formula	method	remark	reaction energy for dissociation at 0 K [eV]
the gas-phase dissociation Bi(vinyl)2⁺ → Bi(vinyl) + C2H3⁺	ωB97M-V//ωB97X-D3(BJ)	not checked against measurements	3.68